formula  symmetry  case  method  remark  isotropic hyperfine parameter a(⁶⁹Ga) [MHz]  axial hyperfine coupling constant b of ⁶⁹Ga (with A∥ = a + 2b) [MHz]
hexagonal GaN  -  F in an interstitial position neighboring Cd at the Ga position (F_{i}–Cd_{Ga}), charge -1, spin 1/2, about C1 symmetry, nucleus: Ga with 4 N at 1.94 to 1.96 Å, 1.96 Å from the atom with the most spin  r2SCAN on HSE06 geometries  the isotropic part lacks core polarization; in a test radical the isotropic part was over 25% off the all-electron value  -85.9  -2.28
zinc-blende GaAs  F-43m  Si on As's site next to Si on As's site, charge -1, spin 1/2, about C2v symmetry, nucleus: Ga with 1 Si at 2.41 Å and 3 As at 2.46 to 2.49 Å, 2.41 Å from the atom with the most spin, mean of 2 alike  PBEsol on HSE06 geometries  probably depends on the cell's size; the isotropic part lacks core polarization  50.5  10.2